SrAg₂PbS₄ (I4̄2m), +1.5% strain applied along the [100] axis by DFT-PBEsol => density of electronic states g(E) within roughly 0.2 eV on either side of the Fermi level 0.536 states/eV per atom, E_strained − E_unstrained 1.288 meV per atom, uniaxial stress (+ tensile, − compressive) 1.218 GPa
ordered Sn₀.₅Si₀.₅PbO₄ (C2/m) by MS-PBEl => theoretical band-gap energy 0.16 eV
NbSe₂Cl₂ (C2/m) by r2SCAN+D3(BJ) => softest optical mode frequency at q = 0 (negative if unstable) 72.53 cm-1
Ba₃HfZrTiO₉ (P3m1) by DFT-r2SCAN (remark: without LO-TO splitting) => highest-frequency Γ mode without LO–TO splitting 789 cm-1